DFT results

We ran B3LYP-D4/C-PCM on the second transition state in the aqueous cleavage of the Si-H bond of SiH(SiH3)2-H (a cluster model of silicon) by OH⁻ (3 further explicit waters, etchant at 1 mol/L, associative path; at this point: Si-H breaks) and found that its d(Si–H) for the bond to the leaving group is 2.543 Å and its magnitude of the imaginary vibrational frequency is 138 cm^-1.